Calculated properties

crystal; symmetry; system; theory; remark; result
HfPd₂In; #123; -; OFR2; -; "density of electronic states g(E) within roughly 0.2 eV on either side of the Fermi level 0.494 states/eV per atom; average electron speed at the Fermi level 4.316 10⁵ m/s"
(010) Ba₂CoN₂ surface; #12; 11.2 Å thick film; GGA-PBEsol; -; workfunction 2.46 eV
AcOBr; P4/nmm; (100) surface, 6.4 Å film; r²SCAN; -; electron affinity 1.37 eV
Sc₈Ge₃BiTe₄; #166; point defect Al_{Ge}, 1 of 6 replaced; r²SCAN; -; density of electronic states g(E) within roughly 0.4 eV on either side of the Fermi level 0.285 states/eV per atom
ordered Sc₂In₀.₅Al₀.₅; #187; -; MACE-MPA-0 (machine-learned potential); -; "elastic constant C44 50.99 GPa; νH 0.219; polycrystalline P-wave velocity 5.738 km s⁻¹; polycrystalline shear wave velocity 3.443 km s⁻¹; ΘD (elastic) 402.4 K"
Cs₂Rb₂OBr₂; #139; neutral point defect Cuᵢ, 35-atom cell, chemical potentials of the pure elements; r²SCAN; -; ΔEf 2.54 eV
CaInN; -; (100) film, about 11 Å thick (on the ordered crystal's own axes), with Hg for the outermost In; GGA-PBEsol; -; density of electronic states g(E) within roughly 0.2 eV on either side of the Fermi level 0.466 states/eV per atom
Ni3Ti-type TiPd₃; -; point defect Na_{Ti} (site 2 of 2), 1 of 12 replaced; HISS; -; density of electronic states g(E) within roughly 0.4 eV on either side of the Fermi level 0.136 states/eV per atom
MnIr₄Ga₃; #139; neutral point defect V_{Mn}, 32-atom cell, chemical potentials of the pure elements; PET-OMat-S (machine-learned potential); -; ΔEf 1.18 eV
TaMoC₂; #143; point defect Zr_{Ta} (site 1 of 3), 1 of 9 replaced; WC; -; density of electronic states g(E) within roughly 0.4 eV on either side of the Fermi level 0.328 states/eV per atom
LaCoC2; Amm2; (010) surface, 11.3 Å film; BEEF-vdW; -; workfunction 3.38 eV
InGa2AlP4; I-4; neutral Ga-on-In antisite, 40-atom cell, from the pure elements; GGA-PBEsol; -; ΔEf -0.38 eV
V₅Co; #65; -; PET-OMat-S (machine-learned potential); -; "G_VRH 51.67 GPa; Hill-averaged Young's modulus 142.0 GPa; νH 0.374; polycrystalline P-wave velocity 6.163 km s⁻¹; polycrystalline shear wave velocity 2.761 km s⁻¹; ΘD (elastic) 396.3 K"
Zr₂GaB; #166; -; HISS; -; density of electronic states g(E) within roughly 0.4 eV on either side of the Fermi level 0.382 states/eV per atom
Ca₂AgO₆At; #146; point defect Se_{At}, 1 of 4 replaced; r2SCAN+D3(BJ)-ATM+SOC; doubtful: it includes the strain energy of another functional's geometry; energy of substitution -1.69 eV
Nb₁₂MoAl₃; #47; neutral point defect V_{Al} (site 1 of 2), 32-atom supercell; HSE; -; density of electronic states g(E) within roughly 0.4 eV on either side of the Fermi level 0.815 states/eV per atom
Hf₂IrSi₂; -; (100) thin film, thickness t ≈ 8 Å (ordered-cell indices), Co substitution at the outermost Ir sites; vdW-DF2; -; net spin moment 0.00 Bohr magnetons per atom
(112̄0) In₅NP₂Sb₂ surface; #160; 8.4 Å thick film; HSE; -; calculated energy band gap 0.96 eV
MgCrGaS₄; #74; -; PBEsol+SOC; -; "largest atomic spin magnetic moment 2.854 μB; largest magnitude of the atomic orbital moment μL 0.022 μB"
(101̄0) Cu₅Al surface; #189; 15.3 Å thick film; vdW-DF3-opt2; -; workfunction 4.71 eV
AuZn; P213; neutral H interstitial, 32-atom cell; r²SCAN; -; density of electronic states g(E) within roughly 0.4 eV on either side of the Fermi level 0.197 states/eV per atom
WAl₅; #182; -; vdW-DF2; -; density of electronic states g(E) within roughly 0.4 eV on either side of the Fermi level 0.193 states/eV per atom
(110) Ti₅NiGa₄ surface; #123; 7.8 Å thick film; r²SCAN; -; calculated energy band gap 0.00 eV
Pt₂Pd; #139; point defect Co_{Pt}, 1 of 18 replaced; SCAN+rVV10; doubtful; total spin magnetic moment of the cell 5.477 μB
K2Pb2O3; I213; neutral K vacancy, 28-atom cell; LDA; doubtful; "total spin magnetic moment of the cell 0.303 μB; largest atomic spin magnetic moment 0.023 μB"
Ba₂Mg₃Si₄; #2; point defect Zr_{Ba} (14-fold site), 1 of 8 replaced; r²SCAN; -; density of electronic states g(E) within roughly 0.4 eV on either side of the Fermi level 0.327 states/eV per atom
Pd₂Pt₆In; #44; -; SevenNet-0 (machine-learned potential); -; "polycrystalline shear wave velocity 1.565 km s⁻¹; ΘD (elastic) 208.9 K"
(101̄1) Ta₆Fe₇ mu phase surface; -; 12.3 Å thick film; r²SCAN; -; net spin moment 1.14 Bohr magnetons per atom
Ta4MnSi; P4/mcc; (101) surface, 7.8 Å film; LDA; -; workfunction 4.07 eV
(001) monoclinic CoGeO₃ surface; -; 4.9 Å thick film; r2SCAN+rVV10; -; largest atomic spin magnetic moment 2.556 μB
Cu₄Ge₂Te₃Se₃; #1; -; AM05; doubtful: it includes the strain energy of another functional's geometry; mixing energy relative to Cu₂GeSe₃ and Cu₂GeTe₃ in the Cmc21 structure 5.621 meV per atom
Mg₂Pd₃Si; #166; neutral point defect Pd_{Si}, 24-atom cell, chemical potentials of the pure elements; vdW-DF3-opt1; doubtful: it includes the strain energy of another functional's geometry; ΔEf 1.76 eV